Calculated properties

Calculations on a (0001) thin film of Ca2Mg4Zn (around 15 Å in thickness, indices relative to the ordered structure's axes, outermost Mg exchanged for Ag) with PBEsol (remark: doubtful) yield a N(E) within ~0.2 eV of E_F of 0.605 states/eV per atom. Calculations on the Ru4FeGa5 (101) surface [P4/mmm, No. 123] (thickness t = 11.7 Å) with HSE06 yield a N(E) within ~0.2 eV of E_F of 0.285 states/eV per atom, an electron spin polarization in an energy window around E_F of 1.21 % and a highest spin magnetic moment among all atomic sites of 3.040 μB. With AM05, we obtain for the Y3Pd2Al (110) surface [P4/mmm, No. 123] (thickness t = 9.8 Å) a N(E) within ~0.2 eV of E_F of 0.615 states/eV per atom. With r²SCAN+SOC, we obtain for the Fe4Pt3Pd2 (001) surface [C2/m, No. 12] (thickness t = 7.7 Å) a N(E) within ~0.2 eV of E_F of 0.622 states/eV per atom, a highest spin magnetic moment among all atomic sites of 3.413 μB and a max. abs. orbital moment on a single atom of 0.126 μB. With PBEsol, we obtain for the (010) surface of LaCrOSe2 [C2/m] (3.9 Å film) a N(E) within ~0.2 eV of E_F of 0.400 states/eV per atom, an electron spin polarization in an energy window around E_F of 100 % and a highest spin magnetic moment among all atomic sites of 2.492 μB. Calculations on the (100) surface of CaLa2Ni2 [Cmmm] (8.3 Å film) with N12 yield a N(E) within ~0.2 eV of E_F of 0.944 states/eV per atom. Calculations on MnAuCuAl [F-43m, No. 216] with PBEsol+SOC yield a N(E) within ~0.2 eV of E_F of 0.320 states/eV per atom, a highest spin magnetic moment among all atomic sites of 3.509 μB and a max. abs. orbital moment on a single atom of 0.019 μB. Calculations on the Zr2FeIn (110) surface [P4/mmm, No. 123] (thickness t = 4.4 Å) with PBEsol (remark: doubtful) yield a N(E) within ~0.2 eV of E_F of 0.941 states/eV per atom and a highest spin magnetic moment among all atomic sites of 0.000 μB.